{"formula": "HfZrTi2O8", "sg": "No. 119", "case": "(100) facet, 3.4 Å slab", "xc": "PET-OMat-S (machine-learned potential)", "surface energy per unit area [J/m2]": 0.78}
{"formula": "Ti2MoAl", "sg": "Fm-3m", "case": "(110) surface, 8.9 Å film", "xc": "PET-OMAD-S (machine-learned potential)", "surface energy per unit area [J/m2]": 2.10}
{"formula": "TaW2N3", "sg": "No. 190", "case": "(10-10) facet, 13.0 Å slab", "xc": "PBEsol", "remark": "doubtful: it includes the strain energy of another functional's geometry", "surface energy per unit area [J/m2]": 2.51}
{"formula": "double perovskite MgLa2TiO6", "case": "(010) facet, 8.4 Å slab", "xc": "PBEsol", "surface energy per unit area [J/m2]": 1.18}
{"formula": "ordered Mg0.5Zn0.5O", "sg": "No. 187", "case": "(11-20) facet, 8.8 Å slab", "xc": "MACE-MPA-0 (machine-learned potential)", "surface energy per unit area [J/m2]": 1.03}
{"formula": "rocksalt yttrium mononitride", "case": "(110) facet, 8.7 Å slab", "xc": "PBE", "surface energy per unit area [J/m2]": 2.29}
{"formula": "ordered AlP0.6Sb0.4", "sg": "No. 160", "case": "(11-20) facet, 4.1 Å slab", "xc": "PBE", "surface energy per unit area [J/m2]": 0.48}
{"formula": "Ta2NbTe6", "sg": "No. 12", "case": "(010) facet, 3.6 Å slab", "xc": "PBEsol", "surface energy per unit area [J/m2]": 0.63}
{"formula": "BaCaF4", "sg": "R-3m", "case": "(11-20) surface, 6.2 Å film", "xc": "PBEsol", "surface energy per unit area [J/m2]": 0.43}
{"formula": "TeSe", "sg": "No. 123", "case": "(110) facet, 17.2 Å slab", "xc": "WC", "remark": "doubtful: it includes the strain energy of another functional's geometry", "surface energy per unit area [J/m2]": 0.23}
{"formula": "NaCl-type cadmium selenide", "case": "(001) facet, 11.3 Å slab", "xc": "PBEsol", "surface energy per unit area [J/m2]": 0.31}
{"formula": "WTa2", "sg": "No. 69", "case": "(010) facet, 11.5 Å slab", "xc": "PBE", "remark": "doubtful: it includes the strain energy of another functional's geometry", "surface energy per unit area [J/m2]": 2.75}
{"formula": "LaCu2Si2", "sg": "No. 139", "case": "(100) facet, 6.2 Å slab", "xc": "PBE", "remark": "doubtful: it includes the strain energy of another functional's geometry", "surface energy per unit area [J/m2]": 1.57}
{"formula": "La2YLuO6", "sg": "P3m1", "case": "(11-20) surface, 7.6 Å film", "xc": "PBE", "surface energy per unit area [J/m2]": 0.97}
{"formula": "Ta2NbGe6", "sg": "No. 21", "case": "(001) facet, 20.3 Å slab", "xc": "PBEsol", "surface energy per unit area [J/m2]": 2.04}
{"formula": "fluorite-type Al2Cu", "case": "(110) facet, 10.1 Å slab", "xc": "LDA", "remark": "doubtful: it includes the strain energy of another functional's geometry", "surface energy per unit area [J/m2]": 1.52}
{"formula": "Au3AgIn", "sg": "No. 156", "case": "(11-20) facet, 9.2 Å slab", "xc": "LDA", "remark": "doubtful: it includes the strain energy of another functional's geometry", "surface energy per unit area [J/m2]": 1.07}
{"formula": "Ga3SbAs2", "sg": "No. 156", "case": "(11-20) facet, 10.4 Å slab", "xc": "PET-MAD-S 1.6 (machine-learned potential)", "surface energy per unit area [J/m2]": 0.59}
{"formula": "β-FeB", "sg": "Pnma", "case": "(001) surface, 8.0 Å film", "xc": "PBE", "surface energy per unit area [J/m2]": 2.72}
{"formula": "CoCu", "sg": "Pmmn", "case": "(001) surface, 20.1 Å film", "xc": "PBEsol", "surface energy per unit area [J/m2]": 2.15}
{"formula": "fcc palladium", "case": "(110) facet, 16.4 Å slab", "xc": "SevenNet-0 (machine-learned potential)", "surface energy per unit area [J/m2]": 1.39, "expt.": "Pd (fcc, Fm-3m): mean surface energy 2.1 J/m²"}
{"formula": "stishovite (silicon dioxide)", "sg": "No. 136", "case": "(100) facet, 4.2 Å slab", "xc": "PBEsol", "surface energy per unit area [J/m2]": 1.25, "expt.": "SiO2 (amorphous): mean surface energy 0.26 J/m² (296 K, total surface energy (enthalpy), heat of solution)"}
{"formula": "Ti2N2O", "sg": "No. 36", "case": "(010) facet, 12.1 Å slab", "xc": "PBEsol+U", "remark": "doubtful: it includes the strain energy of another functional's geometry", "surface energy per unit area [J/m2]": 1.49}
{"formula": "Ni2SbTe2", "sg": "No. 194", "case": "(11-20) facet, 7.8 Å slab", "xc": "PBE", "surface energy per unit area [J/m2]": 0.70}